First-principles data

Q: What does DFT (r2SCAN) give for hexagonal PtZr₆Sb₂ (P6̄2m) (biaxially strained by +2.4% in the (112̄0) plane)?
A: The lattice strain Δd/d_0 of the (112̄0) planes is -1.948 %.

Task: estimate the DFT (r2SCAN) result for trigonal ordered Sn₀.₅Ge₀.₅ (P3m1) ((112̄0)-plane biaxial strain: +1.5%, cell clamped out of plane).
Answer: min. optical phonon freq. at Γ (imag. as negative) 37.86 cm^-1

Task: estimate the DFT (LDA) result for ZnBiBr (Cmcm) (on the lattice of ZnBiI) (remark: without LO-TO splitting).
Answer: maximum zone-center phonon frequency (no LO-TO splitting) 197 cm^-1

Task: estimate the DFT (r2SCAN) result for tetragonal Ir₂Ti₂La (I4/mmm).
Answer: intrinsic resistivity at 300 K 46 uOhm cm

Q: What does r2SCAN+rVV10 give for BiSbSe2Te (P21/m) (at 3 GPa)?
A: The mean atomic volume is 28 Å³/atom.

Task: estimate the DFT (PBEsol) result for tetragonal Ga₃ZnLa (I4mm).
Answer: mean atomic volume 19 Å³/atom

Q: What does DFT (r2SCAN) give for monoclinic Na₂KH₃F₆ (C2/m)?
A: The largest normal-mode wavenumber at the simulation cell's Brillouin-zone center is 1444 cm^-1 and the formation energy referenced to the R3̄m phases of KHF₂ and NaHF₂ is 6.008 meV atom⁻¹.

Q: What does DFT (r2SCAN) give for MoCuAl (P4/nmm)?
A: The average DOS within approximately ±0.4 eV of the Fermi level is 0.381 states/eV per atom and the largest normal-mode wavenumber at the simulation cell's Brillouin-zone center is 308.6 cm^-1.

Q: What does DFT (r2SCAN) give for FrRbK2OI2 (I4mm) (remark: doubtful)?
A: The hole effective mass (harmonic mean over directions) is 2.114 m_e.

Task: estimate the DFT (r2SCAN) result for cubic SnAuZr₆ (Pm3̄).
Answer: λ 0.199 and electronic mean free path at T = 300 K 7.897 nm

Q: What does DFT (PBEsol) give for rhombohedral Zn₂Mg₂BeTe₅ (R3m) (uniaxially strained by +1.2% along [11̄00])?
A: The mean atomic volume is 29 Å³/atom.

Task: estimate the rVV10 result for monoclinic Ag₃Hg₂ (C2/m).
Answer: average DOS within approximately ±0.2 eV of the Fermi level 0.261 states/eV per atom

Q: What does DFT (r2SCAN) give for tetragonal CuTiZr₄ (P4/mmm)?
A: The E_form is 0.0 eV atom⁻¹.

Q: What does DFT (PBEsol) give for tetragonal ZrLiRb₂OF₅ (I4mm)?
A: The compression modulus is 38 GPa.

Task: estimate the AM05 result for orthorhombic FeMnB₂ (Amm2).
Answer: average DOS within approximately ±0.2 eV of the Fermi level 0.601 states/eV per atom, average Fermi velocity 2.781 10⁵ m/s, spin polarisation of the electronic states near the Fermi level -27.81 % and maximum local spin moment 1.610 μ_B

Q: What does PET-OMat-S (machine-learned potential) give for tetragonal Ga₂GeTe (I4̄2d) (at 4 GPa)?
A: The mean atomic volume is 26 Å³/atom.

Task: estimate the DFT (PBEsol) result for triclinic Zn₅AlV₄ (P1) (remark: doubtful: the cell and its end members may not have kept one structure).
Answer: formation energy referenced to the C2/m phases of V₂Al₃ and V₂Zn₃ -8.780 meV atom⁻¹

Task: estimate the MS2 result for WNi3 (P63/mmc) (remark: doubtful: it includes the strain energy of another functional's geometry).
Answer: E_form 0.0 eV atom⁻¹

Task: estimate the MACE-MPA-0 (machine-learned potential) result for rhombohedral ordered Cd₀.₄Hg₀.₂Mg₀.₄S (R3m).
Answer: E_form -0.8 eV atom⁻¹

Q: What does r2SCAN+SOC give for Y3PdHg2 (P-3m1)?
A: The mean atomic volume is 24 Å³/atom.

Task: estimate the rigid-ion Morse (force field) result for titanite-type CaGe₂O₅ (C2/c) (remark: without LO-TO splitting).
Answer: maximum zone-center phonon frequency (no LO-TO splitting) 941 cm^-1

Q: What does hybrid DFT (HSE06) give for tetragonal ordered CdSe₀.₅Te₀.₅ (I4̄2d) (at 1.5 GPa)?
A: The theoretical band gap is 1.5 eV.

Task: estimate the r2SCAN+D3(BJ)-ATM result for In3GaAl2N6 (P3m1) (+1.2% biaxial strain in the (0001) plane).
Answer: mean atomic volume 13 Å³/atom

Task: estimate the r2SCAN+D3(BJ) result for ZrSn2S2Se4 (C2/m) (at 0.5 GPa).
Answer: lattice constant a 13.98 Å, unit-cell edge length b 3.748 Å, c 8.772 Å, mass per unit volume 5.280 g/cm^3, average distance from each atom to its closest neighbor 2.636 Å and shortest Zr–X distance (X in the first shell) 2.687 Å

Q: What does r2SCAN+D3(BJ)-ATM give for monoclinic ordered CuAlSe₀.₅S₀.₅Te (C2)?
A: The theoretical band gap is 1.2 eV.

Q: What does DFT (PBEsol) give for tetragonal RbF₂ (I4/mmm)?
A: The mean atomic volume is 19 Å³/atom.

Task: estimate the LAK result for orthorhombic BaSb₂O₆ (Pbam) (remark: doubtful: it includes the strain energy of another functional's geometry).
Answer: E_form -2.1 eV atom⁻¹

Task: estimate the PET-OMat-S (machine-learned potential) result for V5Ni (P2/m) (+1.5% biaxial strain in the (001) plane, other dimensions held) (remark: without LO-TO splitting).
Answer: maximum zone-center phonon frequency (no LO-TO splitting) 275 cm^-1

Task: estimate the hybrid DFT (HSE06) result for chalcopyrite ZnSiSb₂ (biaxially strained by -0.5% in the (100) plane) (remark: without LO-TO splitting).
Answer: maximum zone-center phonon frequency (no LO-TO splitting) 354 cm^-1

Q: What does HSEsol give for tetragonal ordered Mg₀.₂₅Cd₀.₇₅Te (P4̄m2) (using the MgZn₃Te₄ cell parameters)?
A: The theoretical band gap is 2.3 eV.

Q: What does mBEEF give for rhombohedral Cu₂LiSr (R3̄m)?
A: The mean atomic volume is 22 Å³/atom.

Q: What does DFT (LDA) give for trigonal InAl₂P₃ (P3m1)?
A: The mean atomic volume is 22 Å³/atom.